Simulation summary

[PBE] L12 ZrIr₃, (001) plane strained biaxially by +1% (remark: doubtful: differences from other cells or methods may come from unequal k-meshes, smearings or other settings; without LO-TO splitting): maximum zone-center phonon frequency (no LO-TO splitting) = 198 cm-1
[PBEsol] Sr2AgTlO4 [P4/mmm] (remark: doubtful: it includes the strain energy of another functional's geometry): formation energy per atom = -1.47 eV per atom
[r2SCAN] CeRu2Si2 [I4/mmm], -1% biaxial strain in the (001) plane (remark: doubtful): average DOS within approximately ±0.2 eV of the Fermi level = 1.070 states/eV per atom
[vdW-DF2] SnMgS₂ [P6̄m2, hexagonal]: electron effective mass m* = 0.28 mₑ